DFT results

Task: estimate the PET-OMat-S (machine-learned potential) result for NiCo3Ti2Si2Ge2 (No. 5).
Answer: polycrystalline shear wave velocity 2.962 km/s and Debye temperature from elastic wave velocities 416.4 K

Task: estimate the PBEsol result for Ga6N2As3Sb (No. 25).
Answer: polycrystalline shear wave velocity 2.792 km/s and Debye temperature from elastic wave velocities 347.0 K

Task: estimate the MACE-MPA-0 (machine-learned potential) result for PdV3Nb5 (No. 44).
Answer: polycrystalline shear wave velocity 2.285 km/s and Debye temperature from elastic wave velocities 303.4 K

Task: estimate the PBEsol result for Ga5Co4Mn (No. 123).
Answer: polycrystalline shear wave velocity 2.990 km/s and Debye temperature from elastic wave velocities 438.2 K